Computed values

At the DFT (r2SCAN) level, Ca2Ru3CoB4 (space group P-4m2) shows a unit-cell edge length a of 3.892 Å and a unit-cell edge length c of 9.792 Å.

According to DFT (PBEsol), Sn<sub>2</sub>Hg<sub>3</sub>Ag<sub>4</sub>Se<sub>9</sub> (space group No. 1) has a unit-cell edge length a of 7.387 Å, a b of 7.399 Å and a unit-cell edge length c of 10.45 Å.

According to DFT (r2SCAN), N substituting for O in K2NbRuO6 (space group Fm-3m) (1 in 24) has a unit-cell edge length a of 7.881 Å, an average nearest-neighbor distance at the 2-coordinate dopant site of 1.964 Å and a volume change per atom of 0.760 %.

At the DFT (PBEsol) level, Cd substituting for In (next to 2 Ga and 10 In) in In6Ga (space group C2/m) (1 in 24) shows a unit-cell edge length a of 9.920 Å, a b of 4.829 Å, a unit-cell edge length c of 7.169 Å, an average nearest-neighbor distance at the 12-coordinate dopant site of 3.235 Å and a volume change per atom of -0.741 %.

According to DFT (PBEsol), Ge<sub>7</sub>S<sub>2</sub>SeTe<sub>4</sub> (space group No. 8) has a unit-cell edge length a of 6.964 Å, a b of 4.025 Å and a unit-cell edge length c of 23.59 Å.

According to HSE06+D3, ReSeTe (space group No. 2) has a unit-cell edge length a of 6.761 Å, a b of 7.048 Å, a unit-cell edge length c of 6.950 Å, a density of 9.386 g/cm3, an average distance from each atom to its closest neighbor of 2.513 Å and an avg. interlayer spacing of 6.732 Å.

According to DFT (r2SCAN), Mg substituting for Tl in Ba2TlNbO6 (space group I4/m) (1 in 4) has a unit-cell edge length a of 5.918 Å, a unit-cell edge length c of 8.396 Å, an average nearest-neighbor distance at the 6-coordinate dopant site of 2.166 Å and a volume change per atom of -1.684 %.

According to DFT (r2SCAN), In<sub>3</sub>PdRh<sub>2</sub>Mg<sub>3</sub> (space group No. 189) has a unit-cell edge length a of 7.607 Å and a unit-cell edge length c of 3.173 Å.